Simulation summary

crystal, symmetry, functional, remark, result
Sr2Zn5Cd5, P-6m2, PET-OMat-S (machine-learned potential), -, shear modulus (Hill average) 15.36 GPa; Young's modulus (Hill average) 41.15 GPa; elastic constant C11 55.31 GPa; elastic constant C12 32.02 GPa; elastic constant C13 35.08 GPa; elastic constant C33 73.46 GPa
In2GaAlS6, Cm, MACE-MPA-0 (machine-learned potential), -, shear modulus (Hill average) 23.14 GPa; Young's modulus (Hill average) 60.72 GPa; Poisson's ratio (Hill average) 0.312; longitudinal speed of sound in a polycrystal 4.619 km/s; transverse speed of sound in a polycrystal 2.414 km/s; elastic Debye temperature 288.3 K
ordered InAs0.5Sb0.5, P-4m2, DFT (PBEsol), doubtful, shear modulus (Hill average) 20.81 GPa; Young's modulus (Hill average) 54.57 GPa; elastic constant C11 77.89 GPa; elastic constant C12 29.08 GPa; elastic constant C13 37.91 GPa; elastic constant C33 68.05 GPa
B1 Sc3 Tl1, Pm-3m, MACE-MPA-0 (machine-learned potential), -, shear modulus (Hill average) 42.52 GPa; Young's modulus (Hill average) 103.5 GPa; elastic constant C11 135.3 GPa; elastic constant C12 24.01 GPa; elastic constant C44 35.47 GPa; Poisson's ratio (Hill average) 0.218